bare Mo(110) surface, band of the up-and-down vibration of H bonded to three Mo (mixed with the in-plane vibration of H bonded to three Mo; one mode per cell) at the reacting site after the step H2O → OH* + H* (H2O dissociates at a bond to H), in-plane cell area of 1.1 nm² by DFT-PBEsol (remark: not checked against measurements; the product may have lower forms) -> out-of-plane IR intensity per cell 1.0 km/mol
elementary step SiH3Cl* → SiH3* + Cl* on CoSi(100) (Co/Si termination) precovered with 1.9 cyclopentadienyl (Cp) per nm², in-plane cell area 1.56 nm² by optB88-vdW//rev-vdW-DF2 (remark: the same calculation in rev-vdW-DF2 missed its lab check on clean surfaces' barriers; the barrier may be too high, as the path starts above the reactants' lowest state) -> Ea,rev (from separately adsorbed products) 0.60 eV, transition-state energy referenced to the vapour-phase reactant -1.07 eV
Mo-for-Ni substitution at the (101) twin boundary of MnP-structure NiSi, 0.99 solute atoms/nm² by DFT-PBEsol (remark: a lower structure may exist; the functionals differ on the solute's moment) -> magnetic moment of the Mo solute 0.00 μB
wurtzite aluminium nitride in P63mc, tungsten on the aluminum site, charge state +2, 1 unpaired electron, free-carrier scattering neglected, directionally averaged by r2SCAN + T-matrix and Boltzmann transport (remark: this method missed its lab check on dopants that give free carriers; the defect's scattering is probably a little low; leaves out scattering by the defect's spin or reorientation; the force constants are rough) -> number density of defects degrading the 300 K lattice thermal conductivity by 10% 1.2e+18 per cm³, number density of defects degrading the 300 K lattice thermal conductivity by 50% 2.5e+19 per cm³
cubic copper in Fm-3m, Br atom adsorption on the (111) surface, vicinal (332) face without reconstruction, 11.7 Å terraces separated by close-packed B ledges (triangular microfacets), one bromine atom per 7.6 Å of ledge, Br sitting at the centre of the terrace and bonding to 2 of its Cu atoms by r2SCAN+rVV10 on rescaled PBEsol geometries (remark: not checked against measurements) -> energy relative to the most stable terrace site 0.07 eV
HfSiO4 in I41/amd, La on Hf's site next to a vacancy of O, charge -2, spin 1/2, about Cs symmetry, nucleus: O with 1 Si at 1.62 Å, 1 Hf at 2.08 Å and 1 La at 2.48 Å, 5.16 Å from the atom with the most spin, mean of 2 alike by r2SCAN on HSE06 geometries (remark: in a test radical the isotropic part was over 25% off the all-electron value) -> ¹⁷O A_iso -9.81 MHz, A_dip(¹⁷O) (A∥ = A_iso + 2A_dip) -2.19 MHz
solid Ru(C9H5F3N3)2(CO)2 (C9H5F3N3 has SMILES FC(F)(F)c1cc(-c2ccccn2)[n-]n1), orthorhombic molecular crystal in Pbca with 8 formula units in the unit cell by rev-vdW-DF2 -> mean Ru–C bond distance 1.871 Å, mean Ru–N bond distance 2.102 Å, intermolecular d_min(N···H) 2.38 Å, intermolecular d_min(F···H) 2.33 Å, smallest intermolecular H–H separation 2.10 Å, intermolecular d_min(Ru···C) 4.22 Å
WSSe (Se-W-S upward) atop WSSe (S-W-Se upward) in the stacking halfway from AbA BcB to AbA CaC, 1 GPa out-of-plane compression, bottom-to-top site notation, anions capitalized by optB86b-vdW (remark: not checked against measurements; sensitive to the choice of valence shells) -> enthalpy relative to AbA BcB stacking 19.87 meV per unit cell, interlayer distance between facing atomic planes 3.232 Å